Compound; Symmetry; Case; Method; Remark; Result
alpha-tellurium dioxide; P4₁2₁2, no. 92; phosphorus-on-tellurium substitution (PTe), 1 in 8; HSE06; doubtful; calculated gap between filled and empty levels 0.659 eV
BaCaSnSb₂; C2, no. 5; -; PBEsol; -; "density of states within about 0.4 eV of the Fermi level 0.430 states/eV per atom; energy of mixing from Ba2SnSb2 and Ca2SnSb2 in the Immm structure 34.08 meV/atom"
MnRhCoZn; F-43m; (110) surface, 8.2 Å film; r2SCAN; doubtful; surface energy 1.68 J/m²
(100) FePd₃Cu surface; Cmcm, no. 63; 3.9 Å film; PET-OMat-S (machine-learned potential); -; surface energy 1.61 J/m²
GaAlAsSb; P3m1; neutral As-on-Sb antisite, 36-atom cell; r2SCAN; -; "mean outward shift of the defect site's first shell of neighbours -0.141 Å; largest shift of a host atom 0.143 Å"
SiGe₃S₈; I4̄2m, no. 121; -; r2SCAN+D3(BJ); -; bulk modulus 35 GPa
AgAuSn; F4̄3m, no. 216; neutral gold vacancy defect (VAu), 24-atom cell, from the pure elements; PBEsol; -; defect formation energy 0.88 eV
Ti₂Rh; I4/mmm, no. 139; calcium-on-rhodium substitution (CaRh), 11.1% Ca; r2SCAN; -; density of states within about 0.4 eV of the Fermi level 0.733 states/eV per atom
(001) Y₂FeC₂ surface; C2/m, no. 12; 22.5 Å film; HSE06; -; calculated band gap 0.00 eV
Sc₂CrH₆; Fm3̄m, no. 225; -; r2SCAN; -; energy of formation -0.53 eV per atom
FrCu3S2; P-3m1; neutral Cu interstitial, 36-atom cell, from the pure elements; r2SCAN; -; defect formation energy 2.28 eV
Ba₂As; Pnma, no. 62; silicon-on-arsenic substitution (SiAs), 1 in 8; HSE06; -; substitution energy 1.69 eV
BaAu₄In₆; P6̄m2, no. 187; lead-on-indium substitution (PbIn) (11-fold site), 1 in 18; HSE06; -; substitution energy 0.47 eV
(101) Mn₂FeAl₃ surface; P4/mmm, no. 123; 8.1 Å film; PBEsol; -; net moment 1.00 μB per atom
BaCa₂Br₆; P3̄1m, no. 162; -; PBEsol; -; energy of formation -2.23 eV per atom
(100) CaInO₂Cl surface; C2/m, no. 12; 21.6 Å film; HSE06; -; "mean distance to the nearest neighbour 2.259 Å; distance between the film's outermost nuclei 20.20 Å; shortest distance between two atoms 2.049 Å"